crystal	symmetry	case	theory	remark	result	experiment
m-HfO$_{2}$	-	Ir interstitial, overall spin moment 1 μB when the defect charge is +4, 0 μB when it is +3	HSE06	an unsure charge correction	(+4/+3) thermodynamic transition level above the valence band edge 0.79 eV; (+4/+3) thermodynamic transition level below the conduction band edge 4.93 eV	-
alpha-Ga$_{2}$O$_{3}$	-	Na substitutional on Ga	DD-RSH-CAM	a charge may not be stable; the host's gap may be too wide	(+4/+3) thermodynamic transition level above the valence band edge 1.21 eV; (+4/+3) thermodynamic transition level below the conduction band edge 4.68 eV; (+3/+2) thermodynamic transition level above the valence band edge 1.41 eV; (+3/+2) thermodynamic transition level below the conduction band edge 4.49 eV; (0/−1) thermodynamic transition level above the valence band edge 1.99 eV; (0/−1) thermodynamic transition level below the conduction band edge 3.90 eV	-
cubic GaAs	-	Ru substitutional on Ga, overall spin moment 1 μB when the defect charge is 0, 2 μB when it is -1	HSE06	the spin is unsure	(0/−1) thermodynamic transition level above the valence band edge 1.06 eV; (0/−1) thermodynamic transition level below the conduction band edge 0.29 eV	-
zinc atom replacing molybdenum in a free-standing 2H-MoS$_{2}$ monolayer	-	-	r²SCAN+rVV10	such values missed their lab check	(−1/−2) thermodynamic transition level above the valence band edge 2.10 eV; (−1/−2) thermodynamic transition level below the conduction band edge -0.33 eV; vacuum-referenced (-1/-2) charge transition level -4.06 eV	-
O-site N in amorphous In-Zn mixed oxide ([In]:[Zn] = 2:1)	-	first shell of the O site before the defect is introduced: Zn at 2.09 Å, In at 2.15, 2.17 and 2.21 Å	HSE06	a learned potential made the glass; not checked against measurements, and a related check on crystals missed; one site in one model	(+1/−1) thermodynamic transition level above the valence band edge 1.61 eV	-
bixbyite In2O3	Ia-3	interstitial Co	r²SCAN with HSE06 band edges	a lower state may be missing; less sure for a partly filled d or f shell; a charge may not be stable; an unsure finite-size correction; the carriers may be the host's own; the host's gap may be too narrow	(+4/+3) thermodynamic transition level above the valence band edge 0.09 eV; (+4/+3) thermodynamic transition level below the conduction band edge 2.51 eV	-
α-quartz GeO2	P3121	vacancy of Ge next to interstitial H, in its lowest form at each charge	DD-r²SCAN	not checked against measurements	(0/−1) thermodynamic transition level above the valence band edge 4.51 eV; ∂(ε(0/-1) − E$_{VBM}$)/∂P -19 meV/GPa; shift per unit pressure of the (0/-1) trap depth measured from the conduction band edge, E$_{C}$ − E$_{T}$ 66 meV/GPa	-
C	Fd$\bar{3}$m	substitutional Ni	HSE06	less sure for a partly filled d or f shell; the host's gap may be too narrow; this method missed its lab check	(+1/0) thermodynamic transition level above the valence band edge 1.51 eV; (+1/0) thermodynamic transition level below the conduction band edge 3.79 eV; (0/−1) thermodynamic transition level above the valence band edge 2.42 eV; (0/−1) thermodynamic transition level below the conduction band edge 2.88 eV; (−1/−2) thermodynamic transition level above the valence band edge 4.73 eV; (−1/−2) thermodynamic transition level below the conduction band edge 0.57 eV	C (diamond, Fd-3m): defect level above the valence band = 3 eV (for Ni, substitutional Ni, 0/- transition (acceptor), photo-EPR)
in-layer sulfur interstitial in freestanding single-layer 2H-WS$_{2}$ biaxially stretched by 2%	-	-	r²SCAN+rVV10	the same atoms are lower as another defect; such values missed their lab check	(+1/0) thermodynamic transition level above the valence band edge 0.09 eV; (+1/0) thermodynamic transition level below the conduction band edge 1.38 eV; vacuum-referenced (+1/0) charge transition level -5.73 eV	-
N interstitial within a freestanding 1T-SnSe$_{2}$ monolayer	-	-	dielectric-dependent range-separated hybrid r²SCAN	the same atoms are lower as another defect; such values missed their lab check	(+1/0) thermodynamic transition level above the valence band edge 0.75 eV; (+1/0) thermodynamic transition level below the conduction band edge 1.61 eV; vacuum-referenced (+1/0) charge transition level -6.29 eV; (0/−1) thermodynamic transition level above the valence band edge 1.46 eV; (0/−1) thermodynamic transition level below the conduction band edge 0.90 eV; vacuum-referenced (0/-1) charge transition level -5.58 eV	-
iron atom replacing selenium in a free-standing 2H-WSe$_{2}$ monolayer	-	-	r²SCAN+rVV10	such values missed their lab check	(+1/0) thermodynamic transition level above the valence band edge 0.54 eV; (+1/0) thermodynamic transition level below the conduction band edge 1.16 eV; vacuum-referenced (+1/0) charge transition level -4.80 eV; (0/−1) thermodynamic transition level above the valence band edge 1.54 eV; (0/−1) thermodynamic transition level below the conduction band edge 0.16 eV; vacuum-referenced (0/-1) charge transition level -3.81 eV	-
C_In in free-standing monolayer InSe	-	-	r²SCAN+rVV10 + spin-orbit coupling	such values missed their lab check	(+1/0) thermodynamic transition level above the valence band edge 0.96 eV; (+1/0) thermodynamic transition level below the conduction band edge 1.08 eV; vacuum-referenced (+1/0) charge transition level -5.28 eV; (0/−1) thermodynamic transition level above the valence band edge 1.72 eV; (0/−1) thermodynamic transition level below the conduction band edge 0.32 eV; vacuum-referenced (0/-1) charge transition level -4.52 eV	-
Si-I	-	substitutional Zn, overall spin moment 2 μB when the defect charge is 0, 1 μB when it is -1	HSE06	the spin is unsure	(0/−1) thermodynamic transition level above the valence band edge 0.30 eV; (0/−1) thermodynamic transition level below the conduction band edge 0.83 eV	Si (Fd-3m): defect level above the valence band = 0.32 eV (for Zn, deep acceptor), defect level below the conduction band = 0.55 eV (for Zn, acceptor)
HfZrO$_{4}$	Pc	Si-H pair (Si$_{\mathrm{Hf}}$–H$_{\mathrm{i}}$), chemically ordered alloy, most stable configuration at every charge state	r2SCAN	not checked against measurements	(+1/−1) thermodynamic transition level above the valence band edge 2.80 eV; ∂(ε(+1/-1) − E$_{VBM}$)/∂P 27 meV/GPa; shift per unit pressure of the (+1/-1) trap depth measured from the conduction band edge, E$_{C}$ − E$_{T}$ -14 meV/GPa	-
wurtzite BeO	P6$_{3}$mc	Mo substitutional on Be	HSE06	less sure for a partly filled d or f shell; the host's gap may be too narrow	(+3/+2) thermodynamic transition level above the valence band edge 1.20 eV; (+3/+2) thermodynamic transition level below the conduction band edge 8.36 eV; (+2/+1) thermodynamic transition level above the valence band edge 3.87 eV; (+2/+1) thermodynamic transition level below the conduction band edge 5.70 eV; (+1/0) thermodynamic transition level above the valence band edge 5.27 eV; (+1/0) thermodynamic transition level below the conduction band edge 4.29 eV	-
alpha-SnO	P4/nmm	Na on Sn's site	r²SCAN+rVV10 with HSE06 band edges + a hydrogenic model with r²SCAN's band mass	an unsure finite-size correction; this method missed its lab check	(0/−1) thermodynamic transition level above the valence band edge 0.11 eV; (0/−1) thermodynamic transition level below the conduction band edge 0.16 eV	-
sinoite (Si$_{2}$ON$_{2}$)	-	Cl substitutional on N	HSE06	the host's gap may be too narrow	(+2/0) thermodynamic transition level above the valence band edge 2.78 eV; (+2/0) thermodynamic transition level below the conduction band edge 3.82 eV; (0/−1) thermodynamic transition level above the valence band edge 4.17 eV; (0/−1) thermodynamic transition level below the conduction band edge 2.42 eV; (−1/−2) thermodynamic transition level above the valence band edge 4.45 eV; (−1/−2) thermodynamic transition level below the conduction band edge 2.14 eV	-
O_i defect in amorphous In-Ga-Zn oxide, cation ratio In:Ga:Zn = 1:4:1	-	at a site where it rests at charge 0 as a peroxide ion, with O bonded to Ga at 1.85 Å, and O bonded to Ga at 1.87 Å, Ga at 2.26 Å	r2SCAN	a learned potential made the glass; not checked against measurements, and a related check on crystals missed; one site in one model; includes a lasting rearrangement of the glass	(0/−2) thermodynamic transition level above the valence band edge 0.45 eV	-
α-Si$_{3}$N$_{4}$	P31c	Sr substitutional on Si, 6c Wyckoff site, 4 N neighbors, mean distance 1.74 Å	DD-RSH-CAM	-	(+1/0) thermodynamic transition level above the valence band edge 1.23 eV; (+1/0) thermodynamic transition level below the conduction band edge 6.02 eV	-
single Al impurity in organosilicate low-k glass (SiCOH) with one methyl group for each three Si	-	mean of per-cell minimum-energy sites	r2SCAN	not checked against measurements; the glass is a bond-switching model	(+2/+1) thermodynamic transition level above the valence band edge 0.65 eV; (+1/0) thermodynamic transition level above the valence band edge 4.51 eV	-
alpha-quartz SiO$_{2}$	P3$_{2}$21	Ir substitutional on Si	r²SCAN with HSE06 band edges	spin-orbit coupling matters here, and is left out; less sure for a partly filled d or f shell; an unsure finite-size correction; the host's gap may be too narrow	(−1/−2) thermodynamic transition level above the valence band edge 6.59 eV; (−1/−2) thermodynamic transition level below the conduction band edge 1.21 eV	-
3C-SiC	-	Sn substitutional on C	r²SCAN with HSE06 band edges	-	(+2/+1) thermodynamic transition level above the valence band edge 0.68 eV; (+2/+1) thermodynamic transition level below the conduction band edge 1.55 eV; (+1/0) thermodynamic transition level above the valence band edge 1.11 eV; (+1/0) thermodynamic transition level below the conduction band edge 1.11 eV	-
W on Si's site in free-standing monolayer WSi2N4	-	-	r²SCAN+rVV10	an unsure charge correction; such values missed their lab check	(−1/−2) thermodynamic transition level above the valence band edge 2.81 eV; (−1/−2) thermodynamic transition level below the conduction band edge -0.57 eV; vacuum-referenced (-1/-2) charge transition level -2.40 eV	-
WO$_{3}$	P2$_{1}$/c	In substitutional on W	r²SCAN with HSE06 band edges	the host's gap is unsure; the carriers probably lie mostly on the host's atoms	(+1/0) thermodynamic transition level above the valence band edge 1.31 eV; (+1/0) thermodynamic transition level below the conduction band edge 1.79 eV	-
rhombohedral BaTiO$_{3}$	-	As substitutional on Ba	r²SCAN with HSE06 band edges	the host's gap is unsure	(+3/+1) thermodynamic transition level above the valence band edge 0.44 eV; (+3/+1) thermodynamic transition level below the conduction band edge 3.52 eV	-
GeSi$_{3}$	P$\bar{4}$m2	Gd substitutional on Si, ordered alloy, 2g site coordinated by 2 Si and 2 Ge, mean distance 2.38 Å	r²SCAN with HSE06 band edges	this method missed its lab check; 4f levels left out	(+1/0) thermodynamic transition level above the valence band edge 0.29 eV; (+1/0) thermodynamic transition level below the conduction band edge 0.64 eV; (0/−1) thermodynamic transition level above the valence band edge 0.55 eV; (0/−1) thermodynamic transition level below the conduction band edge 0.37 eV	-
BN	F$\bar{4}$3m	Ni interstitial	r²SCAN with HSE06 band edges	a lower state may be missing; less sure for a partly filled d or f shell; an unsure finite-size correction; the host's gap may be too narrow	(+2/+1) thermodynamic transition level above the valence band edge 1.68 eV; (+2/+1) thermodynamic transition level below the conduction band edge 4.11 eV	-
O on Te's site in free-standing monolayer 2H-MoTe2	-	-	dielectric-dependent range-separated hybrid r²SCAN	the defect holds the carrier little better than the perfect sheet does; such values missed their lab check	(0/−1) thermodynamic transition level above the valence band edge 1.73 eV; (0/−1) thermodynamic transition level below the conduction band edge 0.17 eV; vacuum-referenced (0/-1) charge transition level -3.67 eV	-
Mo interstitial within a freestanding 2H-MoSe$_{2}$ monolayer	-	-	dielectric-dependent range-separated hybrid r²SCAN	such values missed their lab check	(+2/+1) thermodynamic transition level above the valence band edge 0.30 eV; (+2/+1) thermodynamic transition level below the conduction band edge 2.14 eV; vacuum-referenced (+2/+1) charge transition level -5.69 eV	-
zinc-blende GaP	-	B substitutional on P	r²SCAN with HSE06 band edges	-	(−1/−2) thermodynamic transition level above the valence band edge 0.54 eV; (−1/−2) thermodynamic transition level below the conduction band edge 1.72 eV	-
rutile SnO$_{2}$	P4$_{2}$/mnm	S substitutional on O	HSE06	an unsure finite-size correction; the host's gap may be too narrow	(+6/+4) thermodynamic transition level above the valence band edge 1.05 eV; (+6/+4) thermodynamic transition level below the conduction band edge 1.82 eV	-
one Ru interstitial in carbon-doped oxide (SiCOH) with one in four bridges being CH$_{2}$	-	mean of per-cell minimum-energy sites	DD-PBE0 on r²SCAN geometries	not checked against measurements; the glass is a bond-switching model; this method may prefer other sites	(+1/0) thermodynamic transition level above the valence band edge 4.80 eV; (0/−1) thermodynamic transition level above the valence band edge 6.04 eV	-